First-principles data

formula, symmetry, system, method, result
In3GaS3Se3, R3, -, DFT (r2SCAN), cell parameter a 6.660 Å; cell length c 17.92 Å
InGa7TeSe7, P3m1, "substitutional Cl impurity at the Se site (ClSe) (site 3 of 7), 1 in 21", DFT (LDA), computed widest band gap in the vicinity of the Fermi level 0.329 eV; computed energy gap between occupied and unoccupied states 0.000 eV